Computed values

DFT-HSE06 predicts that Ta incorporated on the Hf sublattice neighboring Al incorporated on the Hf sublattice (Ta_Hf–Al_Hf) in polar orthorhombic hafnia (#29) (charge +1, spin 1/2, about C1 symmetry, nucleus: Hf with 7 O at 2.01 to 2.33 Å, 2.33 Å from the atom with the most spin) (remark: the electron may be partly the host's own; the isotropic part lacks core polarization) has a principal ¹⁷⁷Hf hyperfine value (smallest in size) of -8.26 MHz, a principal ¹⁷⁷Hf hyperfine value (middle in size) of -8.37 MHz and a principal ¹⁷⁷Hf hyperfine value (largest in size) of -8.81 MHz.
DFT-HSE06 gives C incorporated on the O sublattice neighboring C incorporated on the O sublattice (C_O–C_O) in HfZrO₄ (HZO) (#7) (polar orthorhombic phase, Hf and Zr in alternate (001) planes, charge -1, spin 1/2, on the O site with 2 Hf and 2 Zr at a mean 2.19 Å and the O site with 2 Hf and 2 Zr at a mean 2.19 Å, about C1 symmetry, nucleus: Hf with 6 O at 2.05 to 2.26 Å and 1 C at 2.33 Å, 3.57 Å from the atom with the most spin) (remark: hardly checked against measurements for such a metal; this charge is never the stable one; the orbital term is left out, and may be large; the isotropic part lacks core polarization) a principal ¹⁷⁷Hf hyperfine value (smallest in size) of 65.1 MHz, a principal ¹⁷⁷Hf hyperfine value (middle in size) of 67.8 MHz and a principal ¹⁷⁷Hf hyperfine value (largest in size) of 78.3 MHz.